Q: What does ωB97M-V/SMD//B3LYP-D4 give for the first transition state in the aqueous cleavage of the In-N bond of InF2(H2O)-NHIn(OH)2(H2O) (a cluster model of InN) by HF with H3O⁺ (3 further explicit waters, etchant at 1 mol/L, its parts already together, a path on which the metal first binds the new group; at this point: In-F forms)?
A: The In–N(leaving group) Wiberg bond index is 0.51, the intrinsic atomic orbital partial charge on the central indium atom is 1.65 e, the leaving N atom charge (IAO) is -0.99 e and the Wiberg index of the developing In···F bond is 0.09.